Relaxed structures from a DFT study of MgZnO2 (Pmc21) with Sb on 6.25% of the Mg sites (1.3×10²¹ cm⁻³); ordered alloy, periodic array of neutral dopants, at the undoped r2SCAN lattice

They can include metastable forms, forms that only their symmetry keeps from distorting, and reference structures, such as a clean host or a free molecule. Many lattices were held, and may come from another functional.

A doped cell (15 Mg, 32 O, 1 Sb and 16 Zn atoms), relaxed in r2SCAN on the undoped crystal's lattice:
64
Lattice="6.5291 5.614 5.1527 -6.5291 -5.614 5.1527 6.5291 -5.614 -5.1527" pbc="T T T"
Zn 4.901 -3.743 -2.348
Zn 8.158 -3.743 -2.348
O 3.231 -4.721 -1.993
O 6.53 -4.679 -1.834
Zn 1.638 -7.449 0.007
Mg 3.214 -4.683 -0.034
Zn 1.652 -1.907 0.013
Zn 4.892 -1.8 -0.033
Zn 8.167 -1.8 -0.032
Mg 6.53 -4.649 0.211
O 4.792 -3.687 0.429
O 8.267 -3.687 0.43
O 0.001 -6.544 0.597
O 3.258 -6.537 0.62
O 1.609 -3.764 0.59
O 3.233 -0.897 0.59
O 6.529 -0.903 0.616
O 9.826 -0.896 0.59
O 1.581 -9.391 0.725
O 0.001 -0.877 0.795
O 6.529 -4.706 2.314
Zn 4.841 -3.717 2.418
Zn 8.218 -3.717 2.419
Mg 0.001 -6.553 2.568
Mg 3.297 -6.552 2.591
Zn -1.638 -3.771 2.582
Zn 1.638 -3.771 2.582
Mg 3.285 -0.968 2.553
Mg 6.53 -0.973 2.581
Mg 9.775 -0.968 2.553
Zn 4.915 1.874 2.587
Zn 8.145 1.873 2.586
Mg 0.001 -0.95 2.827
O -1.645 -7.43 3.133
O 1.646 -7.431 3.134
O -1.678 -1.889 3.132
O 1.679 -1.888 3.132
O -3.307 -4.681 3.206
O 0 -4.696 3.195
O 3.307 -4.681 3.205
O 4.903 -1.897 3.179
O 8.156 -1.898 3.178
O 3.299 0.893 3.159
O 6.53 0.897 3.183
Sb 6.53 -4.7 5.008
Zn -1.696 -1.915 5.107
Zn 1.697 -1.916 5.107
Mg 3.316 0.931 5.118
Mg 6.53 0.942 5.144
Mg -3.261 -4.652 5.174
Mg 3.262 -4.653 5.173
Mg 0 -4.647 5.165
Zn 4.892 -1.834 5.159
Zn 4.878 3.707 5.166
O 0.001 -1.041 5.537
O 4.92 1.85 5.743
O -1.646 -3.766 5.754
O 1.647 -3.767 5.754
O 3.272 -0.923 5.773
O 4.95 -3.778 5.877
Mg 0 -1.038 7.51
Mg 3.233 -0.938 7.744
O -1.588 -1.84 8.331
O 1.589 -1.84 8.331

A doped cell (15 Mg, 32 O, 1 Sb and 16 Zn atoms, net moment 0.9 μB), relaxed in r2SCAN on the undoped crystal's lattice:
64
Lattice="6.5291 5.614 5.1527 -6.5291 -5.614 5.1527 6.5291 -5.614 -5.1527" pbc="T T T"
Zn 4.904 -3.756 -2.361
Zn 8.155 -3.756 -2.361
O 3.229 -4.721 -1.975
O 6.529 -4.68 -1.806
Zn 1.61 -7.492 -0.002
Mg 3.201 -4.684 -0.021
Zn 1.593 -1.85 0.021
Zn 4.888 -1.821 -0.024
Zn 8.17 -1.821 -0.024
Mg 6.529 -4.664 0.228
O 4.79 -3.704 0.448
O 8.268 -3.704 0.448
O 0 -6.522 0.604
O 3.236 -6.549 0.615
O 1.607 -3.739 0.588
O 3.243 -0.915 0.588
O 6.529 -0.915 0.613
O 9.815 -0.915 0.588
O 1.668 -9.41 0.754
O 0 -0.879 0.807
O 6.529 -4.687 2.333
Zn 4.832 -3.698 2.43
Zn 8.226 -3.698 2.43
Mg 0 -6.553 2.57
Mg 3.283 -6.564 2.586
Zn -1.629 -3.75 2.574
Zn 1.629 -3.75 2.574
Mg 3.262 -0.957 2.552
Mg 6.529 -0.975 2.584
Mg 9.797 -0.957 2.552
Zn 4.906 1.867 2.586
Zn 8.152 1.867 2.586
Mg 0 -0.939 2.79
O -1.636 -7.439 3.145
O 1.636 -7.439 3.145
O -3.291 -4.684 3.189
O 0 -4.692 3.194
O 3.291 -4.684 3.189
O -1.67 -1.884 3.164
O 1.67 -1.884 3.164
O 4.88 -1.873 3.157
O 8.178 -1.873 3.157
O 3.3 0.893 3.177
O 6.529 0.899 3.18
Sb 6.529 -4.534 4.912
Zn -1.691 -1.911 5.136
Zn 1.691 -1.911 5.136
Mg 3.328 0.93 5.131
Mg 6.529 0.959 5.145
Mg -3.245 -4.676 5.164
Mg 0 -4.656 5.164
Mg 3.245 -4.676 5.164
Zn 4.919 -1.878 5.15
Zn 4.936 3.764 5.173
O 0 -1.05 5.605
O 4.922 1.875 5.741
O -1.639 -3.777 5.753
O 1.639 -3.777 5.753
O 3.293 -0.935 5.767
O 4.861 -3.796 5.907
Mg 0 -1.021 7.582
Mg 3.246 -0.951 7.739
O -1.608 -1.858 8.324
O 1.608 -1.858 8.324
